Simulation summary

| Formula | System | Theory | Remark | Result |
|---|---|---|---|---|
| amorphous InGaZnO4 generated with a cooling rate of 3 K/ps | O atom (bonded to 2 In and 3 Zn; to 2 In and 2 Zn without the defect; 2.54 Å from the defect) at an O vacancy holding one H (charge -1; as H on metal; the missing O was bonded to 1 In, 1 Ga and 2 Zn; nearest metals Zn at 1.3 Å, Ga at 1.9 Å, Zn at 1.9 Å, In at 2.6 Å and Ga at 3.2 Å) | r²SCAN | not checked against measurements; a learned potential made the glass; it may ionize in a larger cell; metals trap two of the electrons, and in HSE06 such forms are almost never as stable as charge +1; without the cell's charged background, about 0.2 eV higher per unit of positive charge; with the core hole its sign may differ | initial-state O 1s binding-energy shift (relative to its element's mean in the defect-free film) 0.05 eV; initial-state O 1s binding-energy shift (relative to the same atom without the defect) 0.17 eV |
| amorphous In-Zn oxide (In:Zn = 1:3) | O atom (bonded to 1 In and 3 Zn; 3.49 Å from the defect) at an O vacancy holding one H (charge -1; as H on metal; the missing O was bonded to 1 In and 3 Zn; nearest metals Zn at 1.5 Å, Zn at 1.9 Å, In at 2.2 Å, Zn at 2.7 Å and Zn at 2.9 Å) | r²SCAN | not checked against measurements; a learned potential made the glass; it may ionize in a larger cell; metals trap two of the electrons, and in HSE06 such forms are almost never as stable as charge +1; without the cell's charged background, about 0.2 eV higher per unit of positive charge; with the core hole its sign may differ | initial-state O 1s binding-energy shift (relative to its element's mean in the defect-free film) -0.15 eV; initial-state O 1s binding-energy shift (relative to the same atom without the defect) -0.15 eV |
| amorphous Ga-Zn oxide (Ga:Zn = 1:5) | O atom (bonded to 4 Zn; 3.64 Å from the defect) at an O vacancy (charge +2; the missing O was bonded to 1 Ga and 2 Zn; nearest metals Ga at 2.4 Å, Zn at 2.7 Å, Zn at 2.7 Å, Zn at 2.7 Å and Zn at 2.8 Å) | r²SCAN | not checked against measurements; a learned potential made the glass; without the cell's charged background, about 0.2 eV higher per unit of positive charge; with the core hole its sign may differ | initial-state O 1s binding-energy shift (relative to its element's mean in the defect-free film) -0.13 eV; initial-state O 1s binding-energy shift (relative to the same atom without the defect) -0.29 eV |
| amorphous InGaZnO_x (In/Ga/Zn molar ratio 4/1/1) | O atom (bonded to 2 In and 1 Ga; 2.72 Å from the defect) at interstitial H (charge -1; as H on metal; nearest metals Zn at 1.6 Å, In at 2.4 Å, Ga at 2.9 Å, In at 3.0 Å and In at 3.0 Å) | r²SCAN | not checked against measurements; a learned potential made the glass; usually not the lowest form at this charge; without the cell's charged background, about 0.2 eV higher per unit of positive charge; with the core hole its sign may differ | initial-state O 1s binding-energy shift (relative to its element's mean in the defect-free film) 0.04 eV; initial-state O 1s binding-energy shift (relative to the same atom without the defect) -0.05 eV |
| amorphous-phase Ga2O3 | O atom (bonded to 3 Ga; 2.07 Å from the defect) at an O vacancy (charge 0; the missing O was bonded to 3 Ga; nearest metals Ga at 2.1 Å, Ga at 2.1 Å, Ga at 2.3 Å, Ga at 3.0 Å and Ga at 3.2 Å) | r²SCAN | not checked against measurements; a learned potential made the glass; with the core hole its sign may differ | initial-state O 1s binding-energy shift (relative to its element's mean in the defect-free film) -0.21 eV; initial-state O 1s binding-energy shift (relative to the same atom without the defect) -0.36 eV |
| amorphous In-Ga-Zn oxide (In:Ga:Zn = 3:2:1) | O atom (bonded to 1 In, 1 Ga and 1 Zn; 3.90 Å from the defect) at interstitial H (charge +1; as a hydroxyl; nearest metals In at 2.4 Å, In at 2.6 Å, Ga at 3.0 Å, In at 3.1 Å and In at 3.3 Å) | r²SCAN | not checked against measurements; a learned potential made the glass; without the cell's charged background, about 0.2 eV higher per unit of positive charge; with the core hole its sign may differ | initial-state O 1s binding-energy shift (relative to its element's mean in the defect-free film) 0.46 eV; initial-state O 1s binding-energy shift (relative to the same atom without the defect) 0.17 eV |
| amorphous In-Ga-Zn oxide (In:Ga:Zn = 1:1:4) | O atom (bonded to 1 Ga and 3 Zn; 3.11 Å from the defect) at an O vacancy (charge 0; the missing O was bonded to 2 Ga and 2 Zn; nearest metals Ga at 1.5 Å, Ga at 1.6 Å, Zn at 2.5 Å, Zn at 2.8 Å and Zn at 3.3 Å) | r²SCAN | not checked against measurements; a learned potential made the glass; includes a lasting rearrangement of the glass; with the core hole its sign may differ | initial-state O 1s binding-energy shift (relative to its element's mean in the defect-free film) 0.24 eV; initial-state O 1s binding-energy shift (relative to the same atom without the defect) -0.24 eV |
| non-crystalline Ga-Zn oxide of metal composition Ga:Zn = 1:1 | O atom (bonded to 2 Ga and 1 Zn; 3.13 Å from the defect) at an O vacancy (charge 0; the missing O was bonded to 2 Ga and 1 Zn; nearest metals Ga at 1.5 Å, Ga at 1.7 Å, Ga at 3.5 Å, Ga at 3.6 Å and Zn at 3.6 Å) | r²SCAN | not checked against measurements; a learned potential made the glass; includes a lasting rearrangement of the glass; with the core hole its sign may differ | initial-state O 1s binding-energy shift (relative to its element's mean in the defect-free film) -0.14 eV; initial-state O 1s binding-energy shift (relative to the same atom without the defect) -0.20 eV |
| amorphous In-Ga-Zn oxide (In:Ga:Zn = 1:3:2) | O atom (bonded to 2 Ga and 1 Zn; 3.83 Å from the defect) at an O vacancy (charge 0; the missing O was bonded to 2 Ga and 1 Zn; nearest metals Ga at 1.5 Å, Ga at 1.6 Å, Zn at 1.9 Å, Ga at 3.5 Å and Zn at 3.5 Å) | r²SCAN | not checked against measurements; a learned potential made the glass; with the core hole its sign may differ | initial-state O 1s binding-energy shift (relative to its element's mean in the defect-free film) 0.02 eV; initial-state O 1s binding-energy shift (relative to the same atom without the defect) 0.00 eV |
| non-crystalline Ga-Zn oxide of metal composition Ga:Zn = 2:1 | O atom (bonded to 3 Ga; 3.85 Å from the defect) at an O vacancy (charge +2; the missing O was bonded to 2 Ga and 1 Zn; nearest metals Zn at 1.7 Å, Ga at 2.2 Å, Ga at 2.6 Å, Ga at 3.1 Å and Zn at 3.1 Å) | r²SCAN | not checked against measurements; a learned potential made the glass; includes a lasting rearrangement of the glass; without the cell's charged background, about 0.2 eV higher per unit of positive charge; with the core hole its sign may differ | initial-state O 1s binding-energy shift (relative to its element's mean in the defect-free film) 0.70 eV; initial-state O 1s binding-energy shift (relative to the same atom without the defect) 0.71 eV |
| amorphous In-Zn oxide (In:Zn = 2:1) | O atom (bonded to 1 In and 2 Zn; to 2 In and 2 Zn without the defect; 3.22 Å from the defect) at interstitial H (charge -1; as a hydroxyl; nearest metals Zn at 2.4 Å, Zn at 2.5 Å, In at 2.7 Å, In at 2.8 Å and In at 3.0 Å) | r²SCAN | not checked against measurements; a learned potential made the glass; metals trap two of the electrons, and in HSE06 such forms are almost never as stable as charge +1; includes a lasting rearrangement of the glass; without the cell's charged background, about 0.2 eV higher per unit of positive charge; with the core hole its sign may differ | initial-state O 1s binding-energy shift (relative to its element's mean in the defect-free film) -0.31 eV; initial-state O 1s binding-energy shift (relative to the same atom without the defect) -0.07 eV |
| amorphous InGaZnO_x (In/Ga/Zn molar ratio 1/3/6) | O atom (bonded to 4 Zn; 3.72 Å from the defect) at an O vacancy holding two H (charge +2; as one H on metal and a hydroxyl; the missing O was bonded to 2 Ga and 1 Zn; nearest metals Ga at 1.8 Å, Ga at 1.9 Å, Zn at 2.6 Å, Zn at 3.2 Å and Ga at 3.4 Å) | r²SCAN | not checked against measurements; a learned potential made the glass; without the cell's charged background, about 0.2 eV higher per unit of positive charge; with the core hole its sign may differ | initial-state O 1s binding-energy shift (relative to its element's mean in the defect-free film) 0.31 eV; initial-state O 1s binding-energy shift (relative to the same atom without the defect) 0.14 eV |
| amorphous InGaZnO_x (In/Ga/Zn molar ratio 2/1/1) | O atom (neighbours Zn at 1.96 Å (which has 4 O), In at 2.12 Å (6 O), In at 2.22 Å (6 O), In at 2.32 Å (5 O); 2.15 Å from the defect) at an O vacancy (charge 0; the missing O was bonded to 3 In and 1 Zn; nearest metals In at 1.8 Å, Zn at 2.1 Å, In at 2.3 Å, In at 2.3 Å and Ga at 3.3 Å) | r²SCAN | not checked against measurements; a learned potential made the glass; with the core hole its sign may differ | initial-state O 1s binding-energy shift (relative to its element's mean in the defect-free film) -0.09 eV; initial-state O 1s binding-energy shift (relative to the same atom without the defect) 0.82 eV |
| amorphous In-Ga-Zn oxide (In:Ga:Zn = 2:3:1) | O atom (bonded to 1 In and 2 Ga; 2.69 Å from the defect) at interstitial H (charge -1; as H on metal; nearest metals In at 1.9 Å, In at 1.9 Å, In at 2.8 Å, Ga at 3.0 Å and Ga at 3.1 Å) | r²SCAN | not checked against measurements; a learned potential made the glass; usually not the lowest form at this charge; includes a lasting rearrangement of the glass; without the cell's charged background, about 0.2 eV higher per unit of positive charge; with the core hole its sign may differ | initial-state O 1s binding-energy shift (relative to its element's mean in the defect-free film) 0.21 eV; initial-state O 1s binding-energy shift (relative to the same atom without the defect) 0.13 eV |
| amorphous-phase In2O3 | O atom (bonded to 3 In; to 4 In without the defect; 3.49 Å from the defect) at interstitial H (charge -1; as a hydroxyl; nearest metals In at 2.5 Å, In at 2.6 Å, In at 2.8 Å, In at 2.9 Å and In at 3.3 Å) | r²SCAN | not checked against measurements; a learned potential made the glass; it may ionize in a larger cell; metals trap two of the electrons, and in HSE06 such forms are almost never as stable as charge +1; without the cell's charged background, about 0.2 eV higher per unit of positive charge; with the core hole its sign may differ | initial-state O 1s binding-energy shift (relative to its element's mean in the defect-free film) -0.07 eV; initial-state O 1s binding-energy shift (relative to the same atom without the defect) -0.78 eV |
| non-crystalline In-Ga oxide of metal composition In:Ga = 2:1 | O atom (neighbours Ga at 1.84 Å (which has 4 O), In at 2.10 Å (5 O), In at 2.11 Å (5 O)), defect-free, quenched sample 8 | r²SCAN | not checked against measurements; a learned potential made the glass | initial-state O 1s binding-energy shift (relative to its element's mean in the defect-free film) -0.04 eV |